Calculated properties

Formula & Symmetry & Method & Bulk modulus [GPa] \\
\hline
Ba2Mg12Si7 & P-3 & DFT (r2SCAN) & 53 \\
La2Ti3O9 & P21 & DFT (r2SCAN) & 84 \\
Mg2RuGe & P63/mmc & DFT (r2SCAN) & 97 \\
SrAg3Al2 & Cmcm & DFT (r2SCAN) & 63 \\